| compound | case | functional | remark | A(¹³C) principal value (smallest in magnitude) [MHz] | ¹³C hyperfine principal value A2 (intermediate in magnitude) [MHz] | largest-magnitude principal value of the ¹³C hyperfine tensor [MHz] | core-polarization contribution to the ¹³C isotropic hyperfine coupling constant [MHz] |
|---|---|---|---|---|---|---|---|
| 4H-SiC | oxygen–vacancy defect pair (O_{i}–Vac_{Si}), 4H polytype, charge +1, spin 1/2, on the hexagonal site of Si, about Cs symmetry, nucleus: C with 3 Si at 1.84 Å, with the most spin | HSE06 | a lower, rearranged state exists | 32.0 | 32.1 | 221 | -72.4 |
| cubic diamond (C) | carbon–carbon defect pair (C_{i}–C_{i}), charge +1, spin 1/2, about C2h symmetry, nucleus: C with 4 C at 1.41 to 1.56 Å, 3.25 Å from the atom with the most spin, mean of 2 alike | HSE06 | - | 12.2 | 12.3 | 20.7 | -2.51 |